Simulation summary

Compound; Symmetry; Case; Theory; Remark; Result
InGaZnO4; P2/m; Hf on In's site next to a vacancy of Ga, with its cations ordered, in its lowest form at each charge; HSEsol; "the supercell may bias an open shell's anisotropy; not checked against measurements"; "minimum principal component of the elastic dipole tensor, charge state -1, Fermi level at the valence band maximum (positive for expansion) -2.1 eV; elastic dipole P_mid (intermediate eigenvalue, positive for outward expansion of the crystal), charge -1, EF = VBM 3.8 eV; largest eigenvalue of the defect force-dipole tensor at charge -1, with the Fermi level at the valence band edge (positive when the defect expands the lattice) 8.2 eV"
zinc-blende boron nitride; -; C_B-H_i complex, in its lowest form at each charge; HSE06; not checked against measurements; "lowest principal value of the force dipole tensor at defect charge q = 0 (positive when it dilates the crystal) -0.9 eV; median of the three elastic dipole tensor eigenvalues for the defect with charge 0 (positive when the crystal tends to expand) -0.9 eV; highest principal component of the elastic dipole tensor, P_max (charge state 0, positive for expansion of the host) 37.8 eV"
4H-carborundum; -; Ge_Si-V_Si complex, in the lowest form on its migration path; HSE06; "a rival form or path lies close; the pair may not be bound; the supercell may bias an open shell's anisotropy; not checked against measurements"; "minimum principal component of the elastic dipole tensor, charge state -2, Fermi level at the valence band maximum (positive for expansion) 5.0 eV; elastic dipole P_mid (intermediate eigenvalue, positive for outward expansion of the crystal), charge -2, EF = VBM 5.8 eV; largest eigenvalue of the defect force-dipole tensor at charge -2, with the Fermi level at the valence band edge (positive when the defect expands the lattice) 17.8 eV"
tetragonal germanium(IV) oxide; -; Cl_i, in the lowest form on its migration path; PBEsol; "a rival form or path lies close; not checked against measurements"; "minimum principal component of the elastic dipole tensor, charge state +1, Fermi level at the valence band maximum (positive for expansion) 2.5 eV; elastic dipole P_mid (intermediate eigenvalue, positive for outward expansion of the crystal), charge +1, EF = VBM 27.8 eV; largest eigenvalue of the defect force-dipole tensor at charge +1, with the Fermi level at the valence band edge (positive when the defect expands the lattice) 61.3 eV"
wurtzite GaN; P63mc; interstitial O, in the lowest form on its migration path; PBEsol; "a rival form or path lies close; not checked against measurements"; "lowest principal value of the force dipole tensor at defect charge q = 0 (positive when it dilates the crystal) 6.5 eV; median of the three elastic dipole tensor eigenvalues for the defect with charge 0 (positive when the crystal tends to expand) 11.7 eV; highest principal component of the elastic dipole tensor, P_max (charge state 0, positive for expansion of the host) 18.8 eV"
C; Fd-3m; interstitial K, in the lowest form on its migration path; r²SCAN; this method missed its lab check; "minimum principal component of the elastic dipole tensor, charge state +1, Fermi level at the valence band maximum (positive for expansion) 18.7 eV; elastic dipole P_mid (intermediate eigenvalue, positive for outward expansion of the crystal), charge +1, EF = VBM 18.7 eV; largest eigenvalue of the defect force-dipole tensor at charge +1, with the Fermi level at the valence band edge (positive when the defect expands the lattice) 120.4 eV"
beta-gallium sesquioxide; C2/m, No. 12; Li_Ga-N_O complex, in its lowest form at each charge; DD-r2SCAN; "the supercell may bias an open shell's anisotropy; not checked against measurements"; "minimum principal component of the elastic dipole tensor, charge state +2, Fermi level at the valence band maximum (positive for expansion) -1.0 eV; elastic dipole P_mid (intermediate eigenvalue, positive for outward expansion of the crystal), charge +2, EF = VBM 1.7 eV; largest eigenvalue of the defect force-dipole tensor at charge +2, with the Fermi level at the valence band edge (positive when the defect expands the lattice) 11.5 eV"
α-aluminum(III) oxide; R-3c, No. 167; Si_i, in the lowest form on its migration path; PBEsol; "depends on the cell's size; a rival form or path lies close; not checked against measurements"; "minimum principal component of the elastic dipole tensor, charge state +4, Fermi level at the valence band maximum (positive for expansion) 6.8 eV; elastic dipole P_mid (intermediate eigenvalue, positive for outward expansion of the crystal), charge +4, EF = VBM 6.8 eV; largest eigenvalue of the defect force-dipole tensor at charge +4, with the Fermi level at the valence band edge (positive when the defect expands the lattice) 53.0 eV"
elemental silicon (Si); -; Mg_Si, in its lowest form at each charge; HSE06; -; "lowest principal value of the force dipole tensor at defect charge q = 0 (positive when it dilates the crystal) 4.8 eV; median of the three elastic dipole tensor eigenvalues for the defect with charge 0 (positive when the crystal tends to expand) 4.8 eV; highest principal component of the elastic dipole tensor, P_max (charge state 0, positive for expansion of the host) 11.7 eV"
aluminium nitride (AlN); -; B_Al-C_N complex, in its lowest form at each charge; DD-r2SCAN; not checked against measurements; "lowest principal value of the force dipole tensor at defect charge q = 0 (positive when it dilates the crystal) -12.1 eV; median of the three elastic dipole tensor eigenvalues for the defect with charge 0 (positive when the crystal tends to expand) -7.3 eV; highest principal component of the elastic dipole tensor, P_max (charge state 0, positive for expansion of the host) -5.6 eV"
α-quartz silicon(IV) oxide; -; Mg_Si, in its lowest form at each charge; HSE06; "the supercell may bias an open shell's anisotropy; not checked against measurements"; "minimum principal component of the elastic dipole tensor, charge state -1, Fermi level at the valence band maximum (positive for expansion) 0.3 eV; elastic dipole P_mid (intermediate eigenvalue, positive for outward expansion of the crystal), charge -1, EF = VBM 1.6 eV; largest eigenvalue of the defect force-dipole tensor at charge -1, with the Fermi level at the valence band edge (positive when the defect expands the lattice) 7.2 eV"
rhombohedral lanthanum aluminium oxide; R-3c, No. 167; V_O, in its lowest form at each charge; DD-r2SCAN; "rough, as the host's stress is far from linear; not checked against measurements"; "lowest principal value of the force dipole tensor at defect charge q = 0 (positive when it dilates the crystal) -4.5 eV; median of the three elastic dipole tensor eigenvalues for the defect with charge 0 (positive when the crystal tends to expand) -0.1 eV; highest principal component of the elastic dipole tensor, P_max (charge state 0, positive for expansion of the host) 0.1 eV"